Computed values

At the rev-vdW-DF2//r²SCAN+rVV10 level, tricarbonyl(1,3-cyclohexadiene)ruthenium adsorbed on a full inhibitor layer of 3-hexyne (bound by hexyne → C6H9* + ½ H2; 2.7 per nm²), less one molecule per cell, on bare Cu(111) (1.48 nm² cell) (remark: not checked against measurements; the inhibitors move aside, over an unknown barrier) shows an E_ads of the molecule (negative = bound) of -0.70 eV.
According to rev-vdW-DF2//r²SCAN+rVV10, H2 adsorbed on amorphous WO3 with 4.1 OH per nm² (a model of tungsten's native oxide), carrying the product of Mo(C6H6)2 → Mo(C6H6)* + C6H6 (1.46 nm² surface unit cell) (remark: not checked against measurements; one patch of a glass that a learned potential made; the precursor's own reaction is doubtful) has an E_ads of the molecule (negative = bound) of -0.10 eV.
At the r²SCAN+rVV10 level, bis(hexafluoroacetylacetonato)copper adsorbed on a full inhibitor layer of (dimethylamino)trimethylsilane (bound by SiMe3(NMe2) + H* → SiC3H9* + C2H7N; 2.8 per nm²), less one molecule per cell, on a-SiO2 slab with 4.1 surface OH per nm² (1.45 nm² surface unit cell) (remark: not checked against measurements; one patch of a glass that a learned potential made; the slab has a lower form) shows an E_ads of the molecule (negative = bound) of -1.01 eV.
At the rev-vdW-DF2//r²SCAN+rVV10 level, bis(ethylcyclopentadienyl)ruthenium adsorbed on a full inhibitor layer of butylphosphonic acid (bound by BuPO3H2 → PC4H10O3* + H*; 2.8 per nm²), less one molecule per cell, on w-CoO(0001) with a bridging OH density of 5.7 × 10¹⁴ cm⁻² (Co native oxide model) (1.40 nm² surface unit cell) (remark: not checked against measurements; this method nearly closes the oxide's gap) shows an E_ads of the molecule (negative = bound) of -0.96 eV.
According to r²SCAN+rVV10, bis(cyclopentadienyl)ruthenium adsorbed on a full inhibitor layer of ethanol (bound by EtOH → C2H5O* + ½ H2; 5.7 per nm²) on bare Ru(0001) slab (1.57 nm² surface unit cell) (remark: not checked against measurements) has an E_ads of the molecule (negative = bound) of -0.54 eV.
At the HSE06-D3(BJ)//r²SCAN+rVV10 level, tetrakis(dimethylamido)titanium adsorbed on a full inhibitor layer of acetylacetone (enol) (bound by Hacac + OH* → C5H7O2* + H2O; 2.0 per nm²), less one molecule per cell, on amorphous TiO2 with 4.1 OH per nm² (1.46 nm² cell) (remark: not checked against measurements; one patch of a glass that a learned potential made) shows an E_ads of the molecule (negative = bound) of -1.06 eV.
According to HSE06-D3(BJ)//r²SCAN+rVV10, H2 adsorbed on a full inhibitor layer of butyltrihydroxysilane (bound by Si(nBu)(OH)3 + NH2* → SiC4H11O3* + NH3; 3.4 per nm²) on amorphous Si3N4 with surface densities of 4.3 NH2 and 4.3 NH per nm² (1.16 nm² surface unit cell) (remark: r2SCAN+rVV10 missed its lab check on layers' densities and losses; one patch of a glass that a learned potential made; the slab has a lower form) has an E_ads of the molecule (negative = bound) of -0.05 eV.
At the optB88-vdW//r²SCAN+rVV10 level, (tert-butylimido)tris(dimethylamido)tantalum adsorbed on a full inhibitor layer of (dimethylamino)trimethylsilane (bound by SiMe3(NMe2) → SiC5H14N* + ½ H2; 2.0 per nm²), less one molecule per cell, on bare Mo(110) slab (1.54 nm² surface unit cell) (remark: not checked against measurements) shows an E_ads of the molecule (negative = bound) of -2.48 eV.
According to optB88-vdW//r²SCAN+rVV10, tricarbonyl(trimethylenemethane)ruthenium adsorbed on a full inhibitor layer of 2,2,6,6-tetramethyl-3,5-heptanedione (enol) (bound by Hthd → C11H19O2* + ½ H2; 1.7 per nm²), less one molecule per cell, on pristine TiN(100) (1.78 nm² surface unit cell) (remark: not checked against measurements; its electronic state is in doubt) has an E_ads of the molecule (negative = bound) of -1.35 eV.
At the r²SCAN+rVV10 level, MoO2Cl2 adsorbed on a full inhibitor layer of acetic acid (bound by AcOH + OH* → C2H3O2* + H2O; 4.1 per nm²) on amorphous MoO3 with 4.1 OH/nm² (model of the native oxide on Mo) (1.46 nm² surface unit cell) (remark: not checked against measurements; a structure isn't fully relaxed; one patch of a glass that a learned potential made; the reference layer relaxed to a lower form) shows an E_ads of the molecule (negative = bound) of -0.77 eV.
At the RPBE//r²SCAN+rVV10 level, (dimethylamino)trimethylsilane adsorbed on bare Ta(110) slab (1.23 nm² surface unit cell) (remark: not checked against measurements) shows an E_ads of the molecule (negative = bound) of 0.39 eV.
At the rev-vdW-DF2//r²SCAN+rVV10 level, tetrakis(dimethylamido)hafnium adsorbed on a full inhibitor layer of bis(dimethylamino)dimethylsilane (bound by SiMe2(NMe2)2 → SiC4H12N* + C2H6N*; 1.3 per nm²) on bare cubic TaN(100), distorted (1.54 nm² cell) (remark: not checked against measurements; its electronic state is in doubt; the ideal slab's distortion is peculiar to this cell) shows an E_ads of the molecule (negative = bound) of -0.74 eV.